Simulation summary

compound; space group; system; functional; result
VO2(R); -; -; PBEsol; "density of states within about 0.2 eV of the Fermi energy 0.502 states/eV per atom; spin polarisation in the vicinity of the Fermi level 82.19 %; maximum site-projected spin moment 0.794 Bohr magnetons"
tetragonal CeFeSi; P4/nmm, No. 129; -; PBE; maximum site-projected spin moment 0.372 Bohr magnetons
Sn2S3Se; Pmc21; Bi substituting for Se, 1 in 4; LDA; calculated energy of the lowest unoccupied state relative to the highest occupied state 0.000 eV
ZrCoBi; F-43m; neutral Zr vacancy, 24-atom cell, from the pure elements; MACE-MPA-0 (machine-learned potential); formation enthalpy 2.40 eV